Simulation summary

We ran r²SCAN on spinel MnCr2S4 (Fd-3m) and found that its bulk modulus is 88 GPa.

We ran r2SCAN+rVV10 on HgBeTe2 (#122) and found that its bulk modulus is 52 GPa.

We ran r²SCAN on Si2C6H18S (C2/c) and found that its bulk modulus is 4 GPa.

When NaCaCl3 (R-3) is calculated with r2SCAN+rVV10, the bulk modulus is 28 GPa.